crystal & space group & system & theory & remark & result & expt. \\
\hline
lanthanum tantalum platinum silicide La2TaPt4Si3 & P-4m2, no. 115 & - & r²SCAN & - & V/N 19 Å^3/atom & - \\
strontium palladium lithium arsenide Sr2PdLiAs2 & P-6m2, no. 187 & under uniaxial strain of +1% in the [010] direction & N12-SX & - & computed VBM–CBM gap 0.0 eV & - \\
cadmium lead oxide CdPbO3 & R-3, no. 148 & - & HSE & - & computed VBM–CBM gap 1.2 eV & - \\
BeCN2 & I-42d, no. 122 & - & GW (G0W0 from r2SCAN) & - & computed direct gap Eg,dir 7.109 eV & - \\
Sn4GeSi3 & P3m1 & - & MACE-MPA-0 (machine-learned potential) & - & lowest Γ-point phonon frequency excluding acoustic modes (imaginary reported as negative) 38.58 1/cm & - \\
HfRh4In2Si & P4/mmm & +2% biaxial strain in the (001) plane & r²SCAN & doubtful & elastic strain energy 6.767 meV per atom & - \\
TaPtSe2Te2 & - & sheet & GGA-PBEsol & - & electronic density of states near the Fermi level (within about 0.2 eV) 0.548 states/eV per atom & - \\
Rh2CuAl4 & R-3m & - & vdW-DF & - & electronic density of states near the Fermi level (within about 0.2 eV) 0.283 states/eV per atom & - \\
Rb2SrCaAsP & Pm & - & HSE & - & average electron effective mass 0.25 m_e & - \\
In2Cu2O2SSe & P4mm, no. 99 & - & rev-vdW-DF2 & - & V/N 16 Å^3/atom & - \\
FeAgO4 & I-4 & +1.6% biaxial strain in the (100) plane & r²SCAN & - & magnetic moment 0.2 μ_B/atom & - \\
chromium niobium vanadium oxide Cr2NbVO8 & Pmmm, no. 47 & with the lattice vectors of Ti2NbVO8 & HSE & - & maximum local spin moment 2.849 Bohr magnetons & - \\
GeSe2 & I-42d, no. 122 & biaxially strained by +2.4% in the (001) plane, cell otherwise fixed & r²SCAN & - & computed VBM–CBM gap 2.1 eV & unstrained GeSe2 (amorphous): optical gap 2.24 eV (298 K, approximate) \\
cobalt nickel boride CoNi7B4 & Cmm2, no. 35 & - & DFT-LDA & - & magnetic moment 0.0 μ_B/atom & - \\
ScBiO4 & Cmmm & +1% biaxial strain in the (010) plane & vdW-DF3-opt1 & - & elastic strain energy 3.137 meV per atom; average of the two in-plane principal stresses (tension taken as positive) 4.010 GPa & - \\
CrW2S4Se2 & P3m1, no. 156 & - & BLYP & doubtful: it includes the strain energy of another functional's geometry & formation energy -0.7 eV per atom & - \\
V3Re5 & P4/mmm & - & r²SCAN & doubtful: two programs disagree under PBEsol & reflectivity at 589 nm 51.26 %; optical constant k at λ = 589 nm 2.696; optical constant k at λ = 193 nm 3.109 & - \\
Cu2ZnGa2S5 & Cm & - & GGA-PBEsol & - & mass per unit volume 4.420 g/cc; ⟨dNN⟩ 2.265 Å; lattice parameter along the a axis 19.40 Å; cell length b 3.732 Å; cell length c 5.311 Å; ∠(a, c) of the conventional cell 105.8 ° & - \\
barium yttrium manganese phosphide BaYMn4P4 & P4/mmm, no. 123 & - & DFT-LDA & doubtful & lowest Γ-point phonon frequency excluding acoustic modes (imaginary reported as negative) 87.97 1/cm & - \\
intermetallic Pd2AgCu3 & I4/mmm, no. 139 & I4/mmm ordering, 67% unlike pairs & vdW-DF & doubtful: it includes the strain energy of another functional's geometry & energy per atom referenced to the P4/mmm atomic arrangement -5.532 meV per atom & - \\
strontium nickel palladium silicide SrNiPdSi & P-6m2, no. 187 & - & SevenNet-0 (machine-learned potential) & - & formation energy -0.6 eV per atom & - \\
intermetallic Ti5Co4Ag & P4/mmm, no. 123 & under uniaxial strain of +0.5% in the [110] direction & GGA-PBEsol & doubtful & magnetic moment 0.3 μ_B/atom & - \\
ordered In1.5Al1.5As2Bi & Cm, no. 8 & - & HSE & - & computed VBM–CBM gap 0.0 eV & - \\
FeMnCs2C6N6 & Fm-3m, no. 225 & - & SevenNet-0 (machine-learned potential) & - & formation energy -0.2 eV per atom & - \\